CdIn (R-3m) by G0W0 from r2SCAN -> excited-electron lifetime at 2 eV from one-shot GW 12.7 fs, single-shot GW inelastic MFP of excited electrons at 2 eV 19.0 nm, single-shot GW inelastic MFP of excited electrons at 5 eV 4.3 nm, inelastic lifetime τ of 2 eV holes in the G0W0 approximation 13.2 fs, inelastic mean free path (IMFP) of 2 eV holes from G₀W₀ 17.9 nm
InGa5N4 (No. 156), start: r²SCAN by G0W0 from r2SCAN -> excited-electron lifetime at 2 eV from one-shot GW 7.2 fs, single-shot GW inelastic MFP of excited electrons at 2 eV 6.0 nm, inelastic lifetime τ of 2 eV holes in the G0W0 approximation 9.2 fs, inelastic mean free path (IMFP) of 2 eV holes from G₀W₀ 5.7 nm, single-shot GW inelastic MFP of excited electrons at 5 eV 1.8 nm
TiCuAu3 (No. 8), start: r²SCAN by G0W0 from r2SCAN -> excited-electron lifetime at 2 eV from one-shot GW 1.8 fs, single-shot GW inelastic MFP of excited electrons at 2 eV 1.0 nm, inelastic lifetime τ of 2 eV holes in the G0W0 approximation 13.0 fs, inelastic mean free path (IMFP) of 2 eV holes from G₀W₀ 4.1 nm, single-shot GW inelastic MFP of excited electrons at 5 eV 1.0 nm
HfTa4AlGe2 (No. 140), start: r²SCAN by G0W0 from r2SCAN -> excited-electron lifetime at 2 eV from one-shot GW 12.6 fs, single-shot GW inelastic MFP of excited electrons at 2 eV 4.4 nm, inelastic lifetime τ of 2 eV holes in the G0W0 approximation 6.3 fs, inelastic mean free path (IMFP) of 2 eV holes from G₀W₀ 1.2 nm, single-shot GW inelastic MFP of excited electrons at 5 eV 0.6 nm
Sc2PSe (No. 123) by G0W0 from r2SCAN -> excited-electron lifetime at 2 eV from one-shot GW 3.0 fs, single-shot GW inelastic MFP of excited electrons at 2 eV 0.8 nm, single-shot GW inelastic MFP of excited electrons at 5 eV 0.7 nm, inelastic lifetime τ of 2 eV holes in the G0W0 approximation 17.7 fs, inelastic mean free path (IMFP) of 2 eV holes from G₀W₀ 9.0 nm
Au5CdSi (No. 63) by G0W0 from r2SCAN -> excited-electron lifetime at 2 eV from one-shot GW 13.2 fs, single-shot GW inelastic MFP of excited electrons at 2 eV 11.6 nm, single-shot GW inelastic MFP of excited electrons at 5 eV 2.5 nm, inelastic lifetime τ of 2 eV holes in the G0W0 approximation 16.7 fs, inelastic mean free path (IMFP) of 2 eV holes from G₀W₀ 9.9 nm
Y4Zn3Ga (No. 166) by G0W0 from r2SCAN -> excited-electron lifetime at 2 eV from one-shot GW 4.2 fs, single-shot GW inelastic MFP of excited electrons at 2 eV 1.7 nm, single-shot GW inelastic MFP of excited electrons at 5 eV 0.6 nm, inelastic lifetime τ of 2 eV holes in the G0W0 approximation 3.0 fs, inelastic mean free path (IMFP) of 2 eV holes from G₀W₀ 1.4 nm
ZrCu6Ga6 (Immm) by G0W0 from r2SCAN -> excited-electron lifetime at 2 eV from one-shot GW 12.2 fs, single-shot GW inelastic MFP of excited electrons at 2 eV 5.6 nm, single-shot GW inelastic MFP of excited electrons at 5 eV 1.5 nm, inelastic lifetime τ of 2 eV holes in the G0W0 approximation 12.5 fs, inelastic mean free path (IMFP) of 2 eV holes from G₀W₀ 4.9 nm
Ga2Ge2As (I41/amd), start: r²SCAN by G0W0 from r2SCAN -> excited-electron lifetime at 2 eV from one-shot GW 10.3 fs, single-shot GW inelastic MFP of excited electrons at 2 eV 5.4 nm, inelastic lifetime τ of 2 eV holes in the G0W0 approximation 3.3 fs, inelastic mean free path (IMFP) of 2 eV holes from G₀W₀ 1.7 nm, single-shot GW inelastic MFP of excited electrons at 5 eV 2.2 nm
Au4Be2Bi (Cmcm), start: r²SCAN by G0W0 from r2SCAN -> excited-electron lifetime at 2 eV from one-shot GW 12.0 fs, single-shot GW inelastic MFP of excited electrons at 2 eV 9.5 nm, inelastic lifetime τ of 2 eV holes in the G0W0 approximation 11.2 fs, inelastic mean free path (IMFP) of 2 eV holes from G₀W₀ 8.1 nm, single-shot GW inelastic MFP of excited electrons at 5 eV 1.9 nm
Pb5Te4I (No. 87), start: r²SCAN by G0W0 from r2SCAN -> excited-electron lifetime at 2 eV from one-shot GW 4.4 fs, single-shot GW inelastic MFP of excited electrons at 2 eV 3.5 nm, inelastic lifetime τ of 2 eV holes in the G0W0 approximation 20.8 fs, inelastic mean free path (IMFP) of 2 eV holes from G₀W₀ 7.6 nm, single-shot GW inelastic MFP of excited electrons at 5 eV 1.7 nm
AcTe3 (No. 63), start: r²SCAN by G0W0 from r2SCAN -> excited-electron lifetime at 2 eV from one-shot GW 7.5 fs, single-shot GW inelastic MFP of excited electrons at 2 eV 7.3 nm, single-shot GW inelastic MFP of excited electrons at 5 eV 4.5 nm
L12 MgAg3 by G0W0 from r2SCAN -> excited-electron lifetime at 2 eV from one-shot GW 10.8 fs, single-shot GW inelastic MFP of excited electrons at 2 eV 14.2 nm, single-shot GW inelastic MFP of excited electrons at 5 eV 4.1 nm, inelastic lifetime τ of 2 eV holes in the G0W0 approximation 9.1 fs, inelastic mean free path (IMFP) of 2 eV holes from G₀W₀ 9.7 nm
Ta2WTc (No. 225) by G0W0 from r2SCAN -> excited-electron lifetime at 2 eV from one-shot GW 19.4 fs, single-shot GW inelastic MFP of excited electrons at 2 eV 8.2 nm, single-shot GW inelastic MFP of excited electrons at 5 eV 1.3 nm, inelastic lifetime τ of 2 eV holes in the G0W0 approximation 7.6 fs, inelastic mean free path (IMFP) of 2 eV holes from G₀W₀ 3.1 nm
BiTe4 (No. 166), start: r²SCAN by G0W0 from r2SCAN -> excited-electron lifetime at 2 eV from one-shot GW 6.1 fs, single-shot GW inelastic MFP of excited electrons at 2 eV 5.1 nm, inelastic lifetime τ of 2 eV holes in the G0W0 approximation 6.6 fs, inelastic mean free path (IMFP) of 2 eV holes from G₀W₀ 7.8 nm, single-shot GW inelastic MFP of excited electrons at 5 eV 3.9 nm
Sb2As (No. 164) by G0W0 from r2SCAN -> excited-electron lifetime at 2 eV from one-shot GW 8.2 fs, single-shot GW inelastic MFP of excited electrons at 2 eV 11.7 nm, single-shot GW inelastic MFP of excited electrons at 5 eV 2.8 nm, inelastic lifetime τ of 2 eV holes in the G0W0 approximation 9.5 fs, inelastic mean free path (IMFP) of 2 eV holes from G₀W₀ 11.0 nm
Ag4ZnAl3 (No. 187) by G0W0 from r2SCAN -> excited-electron lifetime at 2 eV from one-shot GW 13.0 fs, single-shot GW inelastic MFP of excited electrons at 2 eV 13.2 nm, single-shot GW inelastic MFP of excited electrons at 5 eV 2.9 nm, inelastic lifetime τ of 2 eV holes in the G0W0 approximation 14.7 fs, inelastic mean free path (IMFP) of 2 eV holes from G₀W₀ 12.6 nm
MgPd2Sn (Fm-3m) by G0W0 from r2SCAN -> excited-electron lifetime at 2 eV from one-shot GW 11.3 fs, single-shot GW inelastic MFP of excited electrons at 2 eV 10.5 nm, single-shot GW inelastic MFP of excited electrons at 5 eV 3.3 nm, inelastic lifetime τ of 2 eV holes in the G0W0 approximation 9.2 fs, inelastic mean free path (IMFP) of 2 eV holes from G₀W₀ 4.7 nm
Pd2Te (Pnma) by G0W0 from r2SCAN -> excited-electron lifetime at 2 eV from one-shot GW 7.7 fs, single-shot GW inelastic MFP of excited electrons at 2 eV 3.6 nm, single-shot GW inelastic MFP of excited electrons at 5 eV 1.7 nm, inelastic lifetime τ of 2 eV holes in the G0W0 approximation 6.2 fs, inelastic mean free path (IMFP) of 2 eV holes from G₀W₀ 0.8 nm
Ta2WRe (No. 225) by G0W0 from r2SCAN -> excited-electron lifetime at 2 eV from one-shot GW 27.6 fs, single-shot GW inelastic MFP of excited electrons at 2 eV 17.2 nm, single-shot GW inelastic MFP of excited electrons at 5 eV 1.6 nm, inelastic lifetime τ of 2 eV holes in the G0W0 approximation 8.0 fs, inelastic mean free path (IMFP) of 2 eV holes from G₀W₀ 3.3 nm
ScHfC2 (No. 166) by G0W0 from r2SCAN -> excited-electron lifetime at 2 eV from one-shot GW 8.3 fs, single-shot GW inelastic MFP of excited electrons at 2 eV 7.6 nm, single-shot GW inelastic MFP of excited electrons at 5 eV 2.0 nm, inelastic lifetime τ of 2 eV holes in the G0W0 approximation 2.4 fs, inelastic mean free path (IMFP) of 2 eV holes from G₀W₀ 0.6 nm
Mg2BiN (No. 194) by G0W0 from r2SCAN -> excited-electron lifetime at 2 eV from one-shot GW 12.8 fs, single-shot GW inelastic MFP of excited electrons at 2 eV 15.4 nm, single-shot GW inelastic MFP of excited electrons at 5 eV 3.5 nm, inelastic lifetime τ of 2 eV holes in the G0W0 approximation 28.3 fs, inelastic mean free path (IMFP) of 2 eV holes from G₀W₀ 14.1 nm
TiHg2 (No. 191), start: r²SCAN by G0W0 from r2SCAN -> excited-electron lifetime at 2 eV from one-shot GW 2.2 fs, single-shot GW inelastic MFP of excited electrons at 2 eV 0.6 nm, inelastic lifetime τ of 2 eV holes in the G0W0 approximation 3.4 fs, inelastic mean free path (IMFP) of 2 eV holes from G₀W₀ 2.3 nm, single-shot GW inelastic MFP of excited electrons at 5 eV 0.8 nm
In2Sb2Te3 (No. 166), start: r²SCAN by G0W0 from r2SCAN -> excited-electron lifetime at 2 eV from one-shot GW 10.9 fs, single-shot GW inelastic MFP of excited electrons at 2 eV 4.1 nm, inelastic lifetime τ of 2 eV holes in the G0W0 approximation 6.0 fs, inelastic mean free path (IMFP) of 2 eV holes from G₀W₀ 3.9 nm, single-shot GW inelastic MFP of excited electrons at 5 eV 2.0 nm